Calculated properties

Within hybrid DFT (HSE06), AgYScAl (space group F-43m) (on the lattice of MgYScAl) is found to have an electronic density of states near the Fermi level (within about 0.2 eV) of 0.489 states/eV per atom and a mean Fermi velocity ⟨vF⟩ of 4.269 10⁵ m/s.